Compound, Space group, Case, Method, Remark, Surface energy [J/m2]
cubic Bi2Pd, Fm-3m, "(110) face, film thickness 9.5 Å", DFT-PBEsol, -, 0.67
rhombohedral CoPt4, R-3m, "(10-11) face, film thickness 4.7 Å", DFT (r2SCAN), -, 1.86
monoclinic AgCu4, C2/m, "(001) face, film thickness 4.1 Å", EAM (force field), -, 1.56
rhombohedral PtPd2Ge4, R-3m, "(11-20) face, film thickness 5.9 Å", DFT (r2SCAN), -, 0.97
cubic Mg2RuH6, Fm-3m, "(111) face, film thickness 3.8 Å", HSE12, doubtful: it includes the strain energy of another functional's geometry, 0.46
Fe2Co2Ni, R3m, "(11-20) surface, 4.9 Å film", EAM (force field), -, 2.02
Ta5Fe, P4/mmm, "(101) surface, 9.1 Å film", DFT-PBEsol, -, 2.86
cubic NiBiSe, P2_13, "(001) face, film thickness 12.3 Å", DFT-PBEsol, -, 0.60
LaAu2In, P63/mmc, "(11-20) surface, 12.0 Å film", BEEF-vdW, doubtful: it includes the strain energy of another functional's geometry, 0.79
MgPd8, I4/mmm, "(100) surface, 8.3 Å film", hybrid DFT (HSE06), doubtful: it includes the strain energy of another functional's geometry, 1.58
cherepanovite (rhodium monoarsenide), -, "(100) face, film thickness 5.6 Å", TM, doubtful: it includes the strain energy of another functional's geometry, 1.93
orthorhombic TaWMo2, Imm2, "(010) face, film thickness 9.0 Å", hybrid DFT (HSE06), doubtful: it includes the strain energy of another functional's geometry, 3.32
Zr2Pd3NiAl2, P3m1, "(11-20) surface, 8.4 Å film", r²SCAN+rVV10, -, 2.11
orthorhombic Ti2MoGe6, C222, "(001) face, film thickness 6.7 Å", DFT (r2SCAN), -, 1.59
tetragonal ordered ScSe0.8S0.2, I4/m, "(110) face, film thickness 12.0 Å", rMS-RPBEl, doubtful: it includes the strain energy of another functional's geometry, 0.53
Mo8Cr, I4/mmm, "(110) surface, 13.1 Å film", DFT-PBEsol, -, 3.09